DFT results

- Ru2Ge3 (ruthenium germanide) (P-4c2), (001) plane strained biaxially by +1.5%, remaining dimensions unchanged: DFT-r2SCAN average nearest-neighbor distance ⟨d_NN⟩ 2.438 Å, minimum distance from Ru to its nearest neighbors 2.412 Å, d_max from Ru to its first coordination shell 2.728 Å